Calculated properties

According to PET-MAD-S 1.6 (machine-learned potential), Sc₃As₂Te in P3̄m1 has a ΔHf of -1.55 eV atom⁻¹.